First-principles data

## bare 2×2 adatom–rest-atom reconstructed (111) face of Si, C atom (in C2H5S; bonded to 3 H and C) of reacted EtSH (split into C2H5S (on Si) and H (on Si)), adsorbed at an areal density of 0.65/nm²
HSE06 ΔSCF on r2SCAN+rVV10 geometries results
remark: not checked against measurements; the real surface's full reconstruction is left out; other products may be lower
E_b(C 1s) − E_b(1s of C bonded to 3 H and C in gaseous EtSH): -1.49 eV

## clean W(110), C atom (in CH2; bonded to 2 H, and to 3 W of the surface) of the adsorbed product of the step Me* → CH2* + H* (earlier: Me is adsorbed alone), adsorbed at an areal density of 0.88/nm²
PBEsol ΔSCF on r2SCAN+rVV10 geometries results
remark: not checked against measurements; the product may have lower forms
work-function-corrected C 1s binding energy shift vs. C with 4 bonded H neighbours in CH4 vapour (Φ of the adsorbate-free surface added): -2.16 eV

## bare C54-TiSi2(001), C atom (in C2H6N; bonded to 3 H and N; one of 2 alike) of reacted ZrCp(NMe2)3 (split into C9H17N2Zr (on Si and Ti) and C2H6N (on Ti)), coverage 0.64 per nm²
r2SCAN ΔSCF on r2SCAN+rVV10 geometries results
remark: not checked against measurements; the thin slab distorts; the surface is metastable, as it has a lower form; other products may be lower
C 1s BE shift (adsorbate-free surface WF added, ref. C bonded to 3 H and N in ZrCp(NMe2)3 gas): -1.65 eV
initial-state part of the C 1s shift (relative to C bonded to 3 H and N in gaseous ZrCp(NMe2)3, after adding the adsorbate-free surface's work function): 0.41 eV
final-state (screening) part of the C 1s shift (relative to C bonded to 3 H and N in gaseous ZrCp(NMe2)3, after adding the adsorbate-free surface's work function): -2.06 eV

## bare Co(0001), C atom (bonded to H, 2 C and Ru, and to Co of the surface) of intact adsorbed RuCp2, coverage 1.19 per nm²
RPBE ΔSCF on r2SCAN+rVV10 geometries results
remark: not checked against measurements; partly dissociated, with a bond stretched by over 18%; at best metastable, as a reacted form is lower
E_B(C 1s) + Φ(adsorbate-free surface) − E_B(C 1s, C bonded to H, 2 C and Ru in RuCp2 gas): -1.03 eV

## pristine MgO (100) facet, C atom (bonded to 2 F and C) of intact adsorbed hexafluorobutadiene, adsorbed at an areal density of 0.71/nm²
HSE06 ΔSCF on r2SCAN+rVV10 geometries results
remark: not checked against measurements; at best metastable, as a reacted form is lower; less sure, as electrons probably drifted into a level that the hole pulls down
C 1s XPS chemical shift referenced to the C atom bonded to C and 2 F in the free C4F6 molecule: -2.13 eV

## fluorinated (-111) surface of monoclinic HfO2 with 18.3 F atoms per nm², C atom (bonded to 3 H and N; one of 3 alike) of intact adsorbed NMe3, adsorbed at an areal density of 0.76/nm²
r2SCAN ΔSCF on r2SCAN+rVV10 geometries results
remark: not checked against measurements; the surface is metastable, as it has a lower form; a bond of the surface opens
core-level C 1s binding-energy shift (relative to C bonded to 3 H and N in gaseous NMe3): 0.78 eV
initial-state part of the C 1s shift (relative to C bonded to 3 H and N in gaseous NMe3): 1.94 eV
final-state (screening) part of the C 1s shift (relative to C bonded to 3 H and N in gaseous NMe3): -1.16 eV

## bare In0.5Ga0.5As(110), C atom (bonded to 3 H and C; one of 2 alike) of intact adsorbed acetylacetone (enol), coverage 0.69 per nm²
r2SCAN ΔSCF on r2SCAN+rVV10 geometries results
remark: not checked against measurements; the alloy is an ordered stand-in; less sure, as electrons probably drifted into a level that the hole pulls down
ΔBE(C 1s) relative to the C bonded to 3 H and C in gaseous acacH, average of 2 such atoms: -0.68 eV
final-state (screening) part of the C 1s shift (relative to C bonded to 3 H and C in gaseous Hacac, a mean over 2 such atoms): -1.67 eV

## silanol-terminated SiO2 (α-cristobalite, (101) face) with 4.9 single ≡Si–OH sites per nm², C atom (in a molecule with no bond to the surface; bonded to 3 H and C; one of 3 alike) of intact adsorbed Sb(OEt)3, adsorbed at an areal density of 0.61/nm²
PBEsol ΔSCF on r2SCAN+rVV10 geometries results
remark: not checked against measurements; less sure, as electrons probably drifted into a level that the hole pulls down
core-level C 1s binding-energy shift (relative to C bonded to 3 H and C in gaseous Sb(OEt)3): 0.05 eV

## hydroxylated monoclinic ZrO2(-111), with 4.5 bridging OH per nm², C atom (bonded to H, 2 C and Hf; C-C 1.41 to 1.42 Å, C-Hf 2.53 Å; one of 5 alike) of intact adsorbed HfCp2Cl2, coverage 0.75 per nm²
PBEsol ΔSCF on r2SCAN+rVV10 geometries results
remark: not checked against measurements; partly dissociated, with a bond stretched by over 18%; at best metastable, as a reacted form is lower; a bond of the surface opens
core-level C 1s binding-energy shift (relative to C bonded to H, 2 C and Hf in gaseous HfCp2Cl2): -1.34 eV

## bare Mo(110), C atom (bonded to H, 2 C and Ru; one of 5 alike) of intact adsorbed RuCp2, coverage 0.89 per nm²
RPBE ΔSCF on r2SCAN+rVV10 geometries results
remark: not checked against measurements; partly dissociated, with a bond stretched by over 18%
E_B(C 1s) + Φ(adsorbate-free surface) − E_B(C 1s, C bonded to H, 2 C and Ru in RuCp2 gas): -0.92 eV

## a-Si3N4 surface at coverages of 4.3 nm⁻² for NH2 and 4.3 nm⁻² for NH, C atom (bonded to H and 2 C; one of 3 alike) of intact adsorbed pyridine, adsorbed at an areal density of 0.86/nm²
r2SCAN ΔSCF on r2SCAN+rVV10 geometries results
remark: not checked against measurements; one small patch, and a learned potential made the glass; the surface is metastable, as it has a lower form; less sure, as electrons probably drifted into a level that the hole pulls down
core-level C 1s binding-energy shift relative to C bonded to H and 2 C in gaseous pyridine, a mean over 3 such atoms: -1.10 eV
final-state (screening) part of the C 1s shift (relative to C bonded to H and 2 C in gaseous pyridine, a mean over 3 such atoms): -1.43 eV

## pristine GaAs (110) facet, C atom (bonded to O and Co; one of 2 alike) of intact adsorbed CoCp(CO)2, adsorbed at an areal density of 0.74/nm²
PBEsol ΔSCF on r2SCAN+rVV10 geometries results
remark: not checked against measurements; less sure, as electrons probably drifted into a level that the hole pulls down
core-level C 1s binding-energy shift (relative to C bonded to O and Co in gaseous CoCp(CO)2): -0.41 eV

## La2O3(0001) (hexagonal, hydroxylated, 10.0 OH/nm²), C atom (in C3H7AlO; bonded to H, O and 2 C) of the adsorbed product of the step O-H* + O-AlMe(OiPr)* → (O)2Al(OiPr)* + CH4 (earlier: AlMe2(OiPr) monomer binds at O-H and loses Me as CH4), adsorbed at an areal density of 0.83/nm²
PBEsol ΔSCF on r2SCAN+rVV10 geometries results
remark: not checked against measurements; one of several forms of this termination; the surface is metastable, as it has a lower form; the product may have lower forms; a little less sure, as it converged slowly
C 1s core-level shift with respect to C bound to H, O and 2 C in gas-phase dimethylaluminum isopropoxide: -1.40 eV

## Ru(0001), with a quarter layer of O in hcp hollows (2×2), C atom (in C2H6N; bonded to 3 H and N; C-N 1.46 Å) of the adsorbed product of the step Hf(NMe2)4 → Hf(NMe2)3* + NMe2*, coverage 0.99 per nm²
r2SCAN ΔSCF on r2SCAN+rVV10 geometries results
remark: not checked against measurements; the product may have lower forms
core-level C 1s binding-energy shift (relative to C bonded to 3 H and N in gaseous Hf(NMe2)4, a mean over 8 such atoms, after adding the adsorbate-free surface's work function): -0.38 eV
initial-state part of the C 1s shift (relative to C bonded to 3 H and N in gaseous Hf(NMe2)4, a mean over 8 such atoms, after adding the adsorbate-free surface's work function): 2.27 eV
final-state (screening) part of the C 1s shift (relative to C bonded to 3 H and N in gaseous Hf(NMe2)4, a mean over 8 such atoms, after adding the adsorbate-free surface's work function): -2.65 eV

## hydroxylated anatase TiO2(001) at a terminal OH coverage of 4.7 nm⁻², C atom (in C2H8NOTi; bonded to 3 H and N; one of 2 alike) of the adsorbed product of the step (O)2Ti(NMe2)2* + H2O → (O)2Ti(NMe2)(OH)* + HNMe2 (earlier: Ti(NMe2)4 binds at O-H and loses NMe2 as HNMe2, then the grafted group loses NMe2 as HNMe2 to another O-H), adsorbed at an areal density of 0.78/nm²
HSE06 ΔSCF on r2SCAN+rVV10 geometries results
remark: not checked against measurements; the real surface's full reconstruction is left out; one NMe2 had taken a further hydrogen beforehand, which the equation doesn't show; the product may have lower forms
C 1s BE shift, ref. C bonded to 3 H and N in gaseous Ti(NMe2)4, averaged over 8 such atoms: 1.39 eV

## clean Pt(111), C atom (bonded to O and 2 C, and to Pt of the surface) of intact adsorbed acetylacetone (enol), adsorbed at an areal density of 0.94/nm²
PBEsol ΔSCF on r2SCAN+rVV10 geometries results
remark: not checked against measurements
core-level C 1s binding-energy shift (relative to C bonded to O and 2 C in gaseous Hacac, 1.25, 1.43 and 1.50 Å from its heavy neighbours, after adding the adsorbate-free surface's work function): -1.56 eV

## bare β-Ga2O3(010), C atom (bonded to H and 2 C; one of 5 alike) of intact adsorbed aniline, coverage 0.73 per nm²
r2SCAN ΔSCF on r2SCAN+rVV10 geometries results
remark: not checked against measurements; the surface is metastable, as it has a lower form
C 1s XPS binding-energy shift w.r.t. C bonded to H and 2 C in gas-phase benzenamine, averaged over 5 such atoms: 1.08 eV
initial-state part of the C 1s shift (relative to C bonded to H and 2 C in gaseous aniline, a mean over 5 such atoms): 2.14 eV
final-state (screening) part of the C 1s shift (relative to C bonded to H and 2 C in gaseous aniline, a mean over 5 such atoms): -1.06 eV

## bare a-Al2O3, C atom (bonded to 3 H, and to Al of the surface) of intact adsorbed GaMe3, adsorbed at an areal density of 0.90/nm²
r2SCAN ΔSCF on r2SCAN+rVV10 geometries results
remark: not checked against measurements; one small patch, and a learned potential made the glass; partly dissociated, with a bond stretched by over 18%; at best metastable, as a reacted form is lower
C 1s core-level shift (CLS) referenced to C with 3 H and one Ga as bonded neighbors in the free TMGa molecule: 0.11 eV
carbon 1s initial-state core-level shift relative to C bonded to 3 H and Ga in gaseous GaMe3: 0.92 eV
relaxation part of the C 1s core-level binding-energy shift relative to C with 3 H and Ga neighbors in isolated gas-phase GaMe3: -0.81 eV

## nitrided SiO2 film on the polar 4H-SiC surfaces, C atom (bonded to 4 Si at 1.89 to 1.90 Å; 3.2 Å from the defect's centre; 3.2 Å into the 4H-SiC from the interface at the C face (000-1) of 4H-SiC) at interstitial H (charge +1; 2.3 Å into the 4H-SiC from the interface at the C face (000-1) of 4H-SiC) in a stack
PBEsol ΔSCF on HSE06 geometries results
remark: atoms' shifts narrowly missed their lab check; one small model of the interface
C 1s binding energy shift with respect to the average in the interior of defect-free 4H-SiC: 0.42 eV
initial-state contribution to the C 1s core-level shift relative to the mean line position inside defect-free 4H-SiC: 0.44 eV
final-state term of ΔBE(C 1s) vs. avg. BE inside defect-free 4H-SiC: -0.02 eV

## non-crystalline Ta2O5 carrying 4.7 OH per nm² of surface, C atom (in C9H24N3Zr; bonded to 3 H and C; one of 3 alike) of the adsorbed product of the step O-H* + Zr(NEtMe)4 → O-Zr(NEtMe)3* + HNEtMe, adsorbed at an areal density of 0.79/nm²
HSE06 ΔSCF on r2SCAN+rVV10 geometries results
remark: not checked against measurements; one small patch, and a learned potential made the glass; the surface is metastable, as it has a lower form; the product may have lower forms
ΔBE(C 1s) relative to the C bonded to 3 H and C in gaseous tetrakis(ethylmethylamino)zirconium: -0.69 eV

## unfunctionalized (10-10) face of ZnO in the wurtzite structure, C atom (in CH3; bonded to 3 H, and to Zn of the surface) of the adsorbed product of the step InMe3 → InMe2* + Me*, adsorbed at an areal density of 0.75/nm²
r2SCAN ΔSCF on r2SCAN+rVV10 geometries results
remark: not checked against measurements; the product may have lower forms
ΔBE(C 1s) vs. C bonded to 3 H and In in InMe3(g): -1.49 eV
initial-state C 1s binding energy shift vs. C bonded to 3 H and In in gas-phase InMe3: -0.21 eV
final-state (screening) part of the C 1s shift relative to C bonded to 3 H and In in gaseous InMe3: -1.28 eV

## bare bixbyite Y2O3(111), C atom (in CH3O; bonded to 3 H and O) of reacted MeOH (split into CH3O (on Y) and H (on O)), coverage 0.52 per nm²
r2SCAN ΔSCF on r2SCAN+rVV10 geometries results
remark: not checked against measurements; other products may be lower
C 1s CLS (reference: C bonded to 3 H and O in gas-phase MeOH): -1.21 eV
initial-state part of the C 1s shift (relative to C bonded to 3 H and O in gaseous MeOH): 0.44 eV
final-state (screening) part of the C 1s shift (relative to C bonded to 3 H and O in gaseous MeOH): -1.65 eV

## clean Ge(100)-p(2×2) with buckled dimers, C atom (bonded to 2 C and O) of intact adsorbed hexafluoroacetylacetone (enol), adsorbed at an areal density of 0.78/nm²
PBEsol ΔSCF on r2SCAN+rVV10 geometries results
remark: not checked against measurements; less sure, as electrons probably drifted into a level that the hole pulls down
C 1s core-level shift (CLS) with respect to the C atom of the free Hhfac molecule that is bonded to O and 2 C and lies 1.23, 1.43 and 1.54 Å from its heavy neighbours: -3.47 eV

## clean hexagonal 4H-SiC(11-20), C atom (in CH3; bonded to 3 H, and to Si of the surface) of reacted GaMe3 (split into C2H6Ga (on C) and CH3 (on Si)), adsorbed at an areal density of 0.93/nm²
PBEsol ΔSCF on r2SCAN+rVV10 geometries results
remark: not checked against measurements; other products may be lower
C 1s core-level shift (CLS) referenced to C with 3 H and one Ga as bonded neighbors in the free TMGa molecule: -0.90 eV